formula, symmetry, method, result
Ba2Pt4Zn3In, "P-4m2, no. 115", r2SCAN, quadrupole coupling size (In) 9.11 MHz; highest NQR line (In) 1.52 MHz
La6AgSe5, "C2/m, no. 12", r2SCAN+rVV10, mean Bader basin volume (Ag) 36.0 Å³; mean Bader basin volume (La) 23.8 Å³; mean Bader basin volume (Se) 32.8 Å³
Bi2S3, "C2/m, no. 12", r2SCAN+rVV10, hole density of states mass 3.3 m_e; effective density of valence states at 300 K 1.5e+20 per cm³; distance to the next valence band 0.06 eV
Mg3Rh3Zn, Cmmm, r2SCAN, width of hyperbolic range 0.00 eV; mean interband ε2 from 800 to 2500 nm 19
Y3Mg3Pt2Ag, "P-62m, no. 189", r2SCAN, formation energy -0.76 eV/atom
RbLiU2S5, "I4/mcm, no. 140", r2SCAN, "band centre from the valence band top (filled shells, S 3p) -2.69 eV"
Fe4Rh2Ir3, "C2/m, no. 12", r2SCAN, formation energy -0.12 eV/atom
Cu3NbSe2S2, "Cmm2, no. 35", r2SCAN + spin-orbit coupling, valence spin splitting 3 meV; valence spin splitting coefficient α 0.10 eV Å; conduction spin splitting 0.00 meV; conduction spin splitting coefficient α 0.07 eV Å
Ho2Mn12P7, "P-6, no. 174", r2SCAN, shear modulus 78.6 GPa; Young's modulus 182 GPa; Poisson ratio 0.16; density 6.81 g/cm³; hydrostatic bulk modulus 88.6 GPa; universal anisotropy index 0.06
Sr2HfO4, "P4_2/ncm, no. 138", r2SCAN, gap slope with pressure 10.8 meV/GPa; calculated gap slope with log volume -1.39 eV; calculated least direct gap slope with log volume -1.05 eV; hydrostatic bulk modulus 130 GPa
Ag4Au5Zn, "P4/mmm, no. 123", r2SCAN, states at Fermi level with spin-orbit coupling 0.28 per eV per atom
TlLuTe2, R-3m, r2SCAN+rVV10, bulk over shear modulus 1.62; longitudinal sound speed 2.93 km/s; transverse sound speed 1.70 km/s; mean sound speed 1.89 km/s; Debye temperature 176 K; minimum lattice thermal conductivity 0.34 W/(m K)